Computed values

* Sn on the Co site at the Σ11 (113)[1-10] symmetric tilt grain boundary in fluorite CoSi2, energetically preferred site, 0.94 nm² of boundary area per solute atom: r²SCAN shortest Sn-Si distance from the solute 2.58 Å, shortest Sn-Co distance from the solute 2.63 Å, Voronoi volume of the Sn solute 17.0 Å³